DFT results

- C3H5Br5NNb (Pna21): TASK calculated band gap 2.31 eV